{"compound": "Zr2CoNi", "space_group": "P21/m", "method": "optB88-vdW", "theoretical energy band gap [eV]": 0.00}
{"compound": "hexagonal Zn5Ga", "space_group": "P-6m2, #187", "method": "HSE12s", "theoretical energy band gap [eV]": 0.00}
{"compound": "monoclinic Au2KCs3P2", "space_group": "Pm, #6", "system": "with the lattice vectors of Cs3KAg2P2", "method": "SOGGA11", "theoretical energy band gap [eV]": 0.98}
{"compound": "monoclinic InKCs2Br4", "space_group": "P2/m, #10", "system": "under an applied pressure of 6 GPa", "method": "DFT (r2SCAN)", "theoretical energy band gap [eV]": 2.64}
{"compound": "ScRhZnAu", "space_group": "Pmmm", "method": "hybrid DFT (HSE06)", "theoretical energy band gap [eV]": 0.00}
{"compound": "tetragonal GaNi2Ti3", "space_group": "P4/mmm, #123", "system": "with the lattice vectors of Sc3Ni2Ga", "method": "HISS", "theoretical energy band gap [eV]": 0.00}
{"compound": "monoclinic HfSi3O8", "space_group": "C2/m, #12", "method": "hybrid DFT (HSE06)", "theoretical energy band gap [eV]": 5.28}
{"compound": "tetragonal CeC2 (cerium dicarbide)", "space_group": "I4/mmm, #139", "method": "hybrid DFT (HSE06)", "theoretical energy band gap [eV]": 0.00, "expt.": "band gap = 0 eV (CaC2 type, metallic, no gap)"}
{"compound": "tetragonal AuTiZr2", "space_group": "P4/mmm, #123", "system": "under biaxial strain of -0.8% in the (100) plane", "method": "hybrid DFT (HSE06)", "theoretical energy band gap [eV]": 0.00}
{"compound": "trigonal Hg6SSe2Te3", "space_group": "P3m1, #156", "method": "hybrid DFT (HSE06)", "theoretical energy band gap [eV]": 0.00}
{"compound": "tetragonal ordered PtS0.5Se0.5", "space_group": "P-4m2, #115", "method": "r2SCANh", "theoretical energy band gap [eV]": 1.23}
{"compound": "NiPt2Te6", "space_group": "R-3", "method": "DFT (r2SCAN)", "theoretical energy band gap [eV]": 0.00}
{"compound": "tetragonal Bi2Ba3O5Se", "space_group": "P4/mmm, #123", "method": "LAK", "theoretical energy band gap [eV]": 0.55}
{"compound": "trigonal Zn5Hg3S5Se3", "space_group": "P3m1, #156", "system": "under biaxial strain of -1.2% in the (0001) plane", "method": "SCAN0", "theoretical energy band gap [eV]": 1.38}
{"compound": "tetragonal Zn4HgTe4S", "space_group": "I-4, #82", "method": "DFT-PBEsol", "theoretical energy band gap [eV]": 0.85}
{"compound": "tetragonal ZnAl2Te4 (zinc aluminum telluride)", "space_group": "P-42m, #111", "method": "hybrid DFT (HSE06)", "theoretical energy band gap [eV]": 2.30}
{"compound": "rhombohedral YKSSe", "space_group": "R3m, #160", "method": "DFT-PBEsol", "theoretical energy band gap [eV]": 1.88}
{"compound": "tetragonal Zn2La2AsSbO2", "space_group": "P4mm, #99", "system": "(001) biaxial strain, ε∥ = +2.4%, ε⊥ = 0", "method": "hybrid DFT (HSE06)", "theoretical energy band gap [eV]": 0.80}
{"compound": "Ag3BiSe4", "space_group": "C2/m", "method": "DFT-PBEsol", "theoretical energy band gap [eV]": 0.00}
{"compound": "trigonal Cu2Mg2Ba3As4", "space_group": "P-3m1, #164", "method": "GW (G0W0@r2SCAN)", "theoretical energy band gap [eV]": 0.53}
{"compound": "tetragonal BeLi2SiSe4", "space_group": "I-4, #82", "method": "hybrid DFT (HSE06)", "theoretical energy band gap [eV]": 3.57}
{"compound": "hexagonal AlCsSi", "space_group": "P63/mmc, #194", "method": "hybrid DFT (HSE06)", "theoretical energy band gap [eV]": 0.53}
{"compound": "monoclinic Au4H4SeS3", "space_group": "Cm, #8", "system": "under biaxial strain of -1.6% in the (100) plane", "method": "ωB97X", "theoretical energy band gap [eV]": 6.34}
{"compound": "LiBa4CuC2O10", "space_group": "I-42m", "method": "PBEsol+DMFT", "theoretical energy band gap [eV]": 2.16}